When trigonal GaSF in P3m1 (at 2 GPa) is calculated with rVV10, the mean atomic volume is 19 Å³ per atom. When monoclinic Hf2NbSnS8 in P2/m (+2% uniaxial strain along [001]) is calculated with r²SCAN+D3(BJ), the mean atomic volume is 22 Å³ per atom.